Formula; Space group; Functional; Total magnetic moment per atom [μB per atom]
chromium selenide (Cr₈Se₁₃); P1̄, triclinic; DFT (r2SCAN); 1.1
barium niobium oxide (BaNb₂O₆); P1̄, triclinic; DFT (r2SCAN); 0.0